Computed values

| crystal | symmetry | case | functional | remark | result |
|---|---|---|---|---|---|
| AgCuHgSnTe4 | I-4 | +3% uniaxial strain along [100] | BEEF-vdW | - | volume 34 Å^3/atom |
| Ru-Cu-Al compound Ru2CuAl4 | I4/mmm, tetragonal | - | PET-OMat-S (machine-learned potential) | - | formation energy from the elements -0.2 eV/atom |
| chromium oxide Cr2O | Pbcn, orthorhombic | on the lattice of Cr2N | PBEsol | - | bulk modulus B 305 GPa |
| lead tin magnesium telluride PbSnMgTe3 | C2/c, monoclinic | C2 order with 71% unlike pairs | HSE06 | doubtful: a label or description may not fit the structure that was computed | median optical transition energy E_med 2.711 eV; total energy with respect to the Imm2-ordered phase -1.751 meV atom⁻¹ |
| Y-Co-Sn compound Y3Co3Sn | Cmcm, orthorhombic | - | PBEsol | without LO-TO splitting | highest phonon wavenumber at q = 0 (without LO–TO splitting) 283 cm⁻¹ |
| Ta5Rh | Cmmm | +3% uniaxial strain along [100] | r²SCAN+D3(BJ)-ATM | doubtful: the average over energy may be far from the value at the Fermi level itself, and can even change the other way | density of states within about 0.2 eV of the Fermi energy 0.670 states/eV per atom |
| In2Ga3As3Sb2 | R3m | -0.75% uniaxial strain along [0001] | r²SCAN | - | elastic strain energy 0.571 meV atom⁻¹; axial stress under uniaxial loading (tensile positive) -0.778 GPa |
| EuFCl | P4/nmm, tetragonal | +2% uniaxial strain along [001], other dimensions held | r²SCAN | - | calculated band gap 0.9 eV |